First-principles data

r²SCAN gives P at the Te position in Cd4S3Te in Cm (1 in 4) a length of lattice vector a of 15.83 Å, a lattice parameter b of 4.154 Å, a cell length c of 7.446 Å, a ⟨d_NN⟩ (dopant site, 4-fold coordination) of 2.502 Å and a ΔV/V (per-atom volumes) of -2.287 %. HSE gives Bi at the Si position in ZnTiSiO5 in Cc (1 in 4) a length of lattice vector a of 7.174 Å, a lattice parameter b of 8.179 Å, a cell length c of 7.636 Å, a ⟨d_NN⟩ (dopant site, 4-fold coordination) of 2.074 Å and a ΔV/V (per-atom volumes) of 4.442 %. r2SCAN+D3(BJ) gives As at the P position in SnP2O6F2 in P-3 (1 in 6) a length of lattice vector a of 5.051 Å, a cell length c of 6.661 Å, a ⟨d_NN⟩ (dopant site, 4-fold coordination) of 1.677 Å and a ΔV/V (per-atom volumes) of 1.761 %. r²SCAN gives Y2GaSi2 in P4/mbm a length of lattice vector a of 6.963 Å and a cell length c of 4.239 Å.